Crystal	System	Functional	Remark	Result
amorphous InGaO_x (In/Ga = 1/5)	Ga atom (bonded to 4 O; to 5 O without the defect; 3.10 Å from the defect) at interstitial H (charge -1; as a hydroxyl; nearest metals Ga at 2.3 Å, Ga at 2.6 Å, In at 2.7 Å, Ga at 2.8 Å and Ga at 3.1 Å)	r2SCAN	not checked against measurements; a learned potential made the glass; metals trap two of the electrons, and in HSE06 such forms are almost never as stable as charge +1; without the cell's charged background, about 0.2 eV higher per unit of positive charge; with the core hole its sign may differ	Ga 1s binding energy shift without final-state effects, relative to the Ga average in the defect-free film 0.06 eV; Ga 1s binding energy shift in the initial-state approximation, relative to the same atom without the defect -0.25 eV
amorphous indium gallium zinc oxide with an atomic ratio of In:Ga:Zn = 1:3:6	Ga atom (with a share of the trapped electrons; neighbours O at 1.85, 1.88 and 1.90 Å; nearest metal Zn at 2.38 Å; 2.46 Å from the defect) at an O vacancy holding one H (charge -1; as H on metal; the missing O was bonded to 2 Ga and 1 Zn; nearest metals Ga at 1.7 Å, Zn at 1.9 Å, Ga at 2.5 Å, Zn at 3.2 Å and Ga at 3.3 Å)	r2SCAN	not checked against measurements; a learned potential made the glass; it may ionize in a larger cell; metals trap two of the electrons, and in HSE06 such forms are almost never as stable as charge +1; without the cell's charged background, about 0.2 eV higher per unit of positive charge; with the core hole its sign may differ	Ga 1s binding energy shift without final-state effects, relative to the Ga average in the defect-free film -0.53 eV; Ga 1s binding energy shift in the initial-state approximation, relative to the same atom without the defect -0.06 eV
amorphous GaZnO_x (Ga/Zn = 1/2)	Ga atom (bonded to 4 O; 3.08 Å from the defect) at an O vacancy holding two H (charge 0; as two H on metals; the missing O was bonded to 1 Ga and 3 Zn; nearest metals Zn at 2.0 Å, Ga at 2.2 Å, Zn at 2.3 Å, Zn at 2.3 Å and Ga at 3.3 Å)	r2SCAN	not checked against measurements; a learned potential made the glass; with the core hole its sign may differ	Ga 1s binding energy shift without final-state effects, relative to the Ga average in the defect-free film -0.08 eV; Ga 1s binding energy shift in the initial-state approximation, relative to the same atom without the defect -0.15 eV
amorphous InGaO_x (In/Ga = 1/1)	Ga atom (bonded to 4 O; 3.25 Å from the defect) at interstitial H (charge -1; as H on metal; nearest metals In at 1.8 Å, Ga at 2.9 Å, Ga at 3.0 Å, Ga at 3.2 Å and Ga at 3.3 Å)	r2SCAN	not checked against measurements; a learned potential made the glass; usually not the lowest form at this charge; without the cell's charged background, about 0.2 eV higher per unit of positive charge; with the core hole its sign may differ	Ga 1s binding energy shift without final-state effects, relative to the Ga average in the defect-free film 0.39 eV; Ga 1s binding energy shift in the initial-state approximation, relative to the same atom without the defect 0.03 eV
amorphous GaZnO_x (Ga/Zn = 5/1)	Ga atom (bonded to 5 O; 3.08 Å from the defect) at interstitial H (charge -1; as H on metal; nearest metals Ga at 1.6 Å, Ga at 2.6 Å, Ga at 2.7 Å, Ga at 2.8 Å and Zn at 2.9 Å)	r2SCAN	not checked against measurements; a learned potential made the glass; usually not the lowest form at this charge; without the cell's charged background, about 0.2 eV higher per unit of positive charge; with the core hole its sign may differ	Ga 1s binding energy shift without final-state effects, relative to the Ga average in the defect-free film -0.07 eV; Ga 1s binding energy shift in the initial-state approximation, relative to the same atom without the defect -0.07 eV
amorphous InGaO_x (In/Ga = 3/1)	Ga atom (bonded to 4 O; 3.94 Å from the defect) at an O vacancy (charge 0; the missing O was bonded to 2 In and 2 Ga; nearest metals Ga at 1.7 Å, In at 2.3 Å, Ga at 2.4 Å, In at 2.5 Å and Ga at 3.5 Å)	r2SCAN	not checked against measurements; a learned potential made the glass; the structure isn't a minimum in HSE06; it may ionize in a larger cell; with the core hole its sign may differ	Ga 1s binding energy shift without final-state effects, relative to the Ga average in the defect-free film 0.15 eV; Ga 1s binding energy shift in the initial-state approximation, relative to the same atom without the defect 0.23 eV
amorphous indium gallium zinc oxide with an atomic ratio of In:Ga:Zn = 2:3:1	Ga atom (bonded to 4 O; 3.82 Å from the defect) at an O vacancy (charge 0; the missing O was bonded to 2 Ga and 1 Zn; nearest metals Ga at 1.6 Å, Ga at 1.7 Å, Zn at 2.7 Å, Ga at 3.4 Å and Zn at 3.5 Å)	r2SCAN	not checked against measurements; a learned potential made the glass; with the core hole its sign may differ	Ga 1s binding energy shift without final-state effects, relative to the Ga average in the defect-free film 0.14 eV; Ga 1s binding energy shift in the initial-state approximation, relative to the same atom without the defect 0.04 eV
amorphous GaZnO_x (Ga/Zn = 2/1)	Ga atom (bonded to 4 O; 3.12 Å from the defect) at an O vacancy (charge 0; the missing O was bonded to 2 Ga and 1 Zn; nearest metals Zn at 1.6 Å, Ga at 1.7 Å, Ga at 2.4 Å, Ga at 3.1 Å and Ga at 3.2 Å)	r2SCAN	not checked against measurements; a learned potential made the glass; with the core hole its sign may differ	Ga 1s binding energy shift without final-state effects, relative to the Ga average in the defect-free film 0.25 eV; Ga 1s binding energy shift in the initial-state approximation, relative to the same atom without the defect 0.05 eV
amorphous indium gallium zinc oxide with an atomic ratio of In:Ga:Zn = 1:1:2	Ga atom (bonded to 4 O; 3.49 Å from the defect) at an O vacancy (charge +2; the missing O was bonded to 1 Ga and 2 Zn; nearest metals Zn at 2.4 Å, Zn at 2.5 Å, Ga at 3.0 Å, Zn at 3.1 Å and Ga at 3.3 Å)	r2SCAN	not checked against measurements; a learned potential made the glass; without the cell's charged background, about 0.2 eV higher per unit of positive charge; with the core hole its sign may differ	Ga 1s binding energy shift without final-state effects, relative to the Ga average in the defect-free film 0.07 eV; Ga 1s binding energy shift in the initial-state approximation, relative to the same atom without the defect 0.28 eV
amorphous indium gallium zinc oxide with an atomic ratio of In:Ga:Zn = 1:4:1	Ga atom (bonded to 4 O; 3.86 Å from the defect) at interstitial H (charge -1; as H on metal; nearest metals Zn at 1.6 Å, Ga at 1.8 Å, Ga at 2.4 Å, Ga at 2.8 Å and Ga at 2.9 Å)	r2SCAN	not checked against measurements; a learned potential made the glass; usually not the lowest form at this charge; includes a lasting rearrangement of the glass; without the cell's charged background, about 0.2 eV higher per unit of positive charge; with the core hole its sign may differ	Ga 1s binding energy shift without final-state effects, relative to the Ga average in the defect-free film 0.08 eV; Ga 1s binding energy shift in the initial-state approximation, relative to the same atom without the defect -0.12 eV
non-crystalline InGaZnO4	Ga atom (with a share of the trapped electrons; neighbours O at 1.92, 1.93 and 1.97 Å; nearest metal Zn at 2.63 Å; 1.55 Å from the defect) at an O vacancy holding one H (charge -1; as H on metal; the missing O was bonded to 1 In, 2 Ga and 1 Zn; nearest metals Ga at 1.5 Å, Zn at 1.7 Å, In at 2.4 Å, Ga at 2.5 Å and Ga at 2.9 Å)	r2SCAN	not checked against measurements; a learned potential made the glass; it may ionize in a larger cell; metals trap two of the electrons, and in HSE06 such forms are almost never as stable as charge +1; without the cell's charged background, about 0.2 eV higher per unit of positive charge; with the core hole its sign may differ	Ga 1s binding energy shift without final-state effects, relative to the Ga average in the defect-free film 0.13 eV; Ga 1s binding energy shift in the initial-state approximation, relative to the same atom without the defect -0.05 eV
amorphous indium gallium zinc oxide with an atomic ratio of In:Ga:Zn = 3:1:1	Ga atom (bonded to 4 O; 3.26 Å from the defect) at an O vacancy holding one H (charge -1; as H on metal; the missing O was bonded to 2 In and 2 Zn; nearest metals Zn at 1.7 Å, Zn at 1.9 Å, In at 2.4 Å, Zn at 2.5 Å and Ga at 3.2 Å)	r2SCAN	not checked against measurements; a learned potential made the glass; it may ionize in a larger cell; metals trap two of the electrons, and in HSE06 such forms are almost never as stable as charge +1; includes a lasting rearrangement of the glass; without the cell's charged background, about 0.2 eV higher per unit of positive charge; with the core hole its sign may differ	Ga 1s binding energy shift without final-state effects, relative to the Ga average in the defect-free film 0.23 eV; Ga 1s binding energy shift in the initial-state approximation, relative to the same atom without the defect 0.14 eV
amorphous indium gallium zinc oxide with an atomic ratio of In:Ga:Zn = 1:2:1	Ga atom (bonded to 4 O; 3.96 Å from the defect) at an O vacancy (charge +2; the missing O was bonded to 2 Ga and 1 Zn; nearest metals Ga at 1.9 Å, Zn at 2.3 Å, Ga at 2.6 Å, Zn at 3.2 Å and Zn at 3.2 Å)	r2SCAN	not checked against measurements; a learned potential made the glass; without the cell's charged background, about 0.2 eV higher per unit of positive charge; with the core hole its sign may differ	Ga 1s binding energy shift without final-state effects, relative to the Ga average in the defect-free film 0.43 eV; Ga 1s binding energy shift in the initial-state approximation, relative to the same atom without the defect 0.27 eV
amorphous indium gallium zinc oxide with an atomic ratio of In:Ga:Zn = 3:2:1	Ga atom (bonded to 4 O; to 5 O without the defect; 2.42 Å from the defect) at an O vacancy (charge +2; the missing O was bonded to 3 In and 1 Ga; nearest metals In at 2.3 Å, In at 2.4 Å, Ga at 2.4 Å, In at 2.5 Å and Ga at 3.7 Å)	r2SCAN	not checked against measurements; a learned potential made the glass; without the cell's charged background, about 0.2 eV higher per unit of positive charge; with the core hole its sign may differ	Ga 1s binding energy shift without final-state effects, relative to the Ga average in the defect-free film 0.02 eV; Ga 1s binding energy shift in the initial-state approximation, relative to the same atom without the defect 0.04 eV
amorphous InGaO_x (In/Ga = 2/1)	Ga atom (bonded to 5 O; 2.82 Å from the defect) at an O vacancy holding one H (charge +1; as H on metal; the missing O was bonded to 1 In and 2 Ga; nearest metals In at 1.6 Å, Ga at 1.9 Å, Ga at 3.2 Å, In at 3.2 Å and Ga at 3.3 Å)	r2SCAN	not checked against measurements; a learned potential made the glass; includes a lasting rearrangement of the glass; without the cell's charged background, about 0.2 eV higher per unit of positive charge; with the core hole its sign may differ	Ga 1s binding energy shift without final-state effects, relative to the Ga average in the defect-free film -0.10 eV; Ga 1s binding energy shift in the initial-state approximation, relative to the same atom without the defect -0.26 eV
amorphous In-Ga-Zn oxide (In:Ga:Zn = 2:1:3)	Ga atom (neighbours O at 1.90, 1.91, 1.92, 1.98 and 2.14 Å; nearest metal Zn at 2.78 Å), defect-free, quenched sample 7	r2SCAN	not checked against measurements; a learned potential made the glass	Ga 1s binding energy shift without final-state effects, relative to the Ga average in the defect-free film 0.18 eV